Task: estimate the DFT-r2SCAN result for solute P at the Σ11 (332) [1-10] symmetric tilt boundary of a bcc Mo bicrystal (1.07 at/nm² of solute) (remark: this method missed its lab check).
Answer: segregation energy at the most stable site, relative to the most stable site in bulk Mo (negative = bound) -1.43 eV